bare TiN(100), inhibitor layer of 1-hexyne (bound by BuCCH → C6H9* + ½ H2), 1.78 nm² cell, 0.6 molecules per nm² by r2SCAN+rVV10 (remark: its electronic state is in doubt) → average C-Ti distance in the surface bonds 2.10 Å, Bader charge of the largest adsorbed moiety of a molecule, averaged over the molecules -0.69 e, supercell dipole moment change from the uninhibited surface, positive when the positive end points to the vacuum -0.16 e Å